Computed values

## monoclinic HfO2 in P21/c, No. 14, complex of La on the Hf site and Nb on the Hf site, charge-state-specific ground-state geometry
HSE06 results
remark: the supercell may bias an open shell's anisotropy; it may have changed its form; not checked against measurements
strain-induced shift in formation energy under -2% in-plane biaxial strain on (001), q = -1, EF = E_VBM: 511 meV

## GaN (gallium nitride), complex of B on the Ga site and Ca on the Ga site, charge-state-specific ground-state geometry
HSE06 results
remark: it may have changed its form; not checked against measurements
strain-induced shift in formation energy under -2% in-plane biaxial strain on (001), q = -1, EF = E_VBM: -52 meV

## 4H-SiC in P63mc, B on C's site next to Be on Si's site, in its lowest form at each charge
HSE06 results
remark: the pair may not be bound; a charge isn't stable at this strain; not checked against measurements
strain-induced shift in formation energy under -2% in-plane biaxial strain on (001), q = -3, EF = E_VBM: -6 meV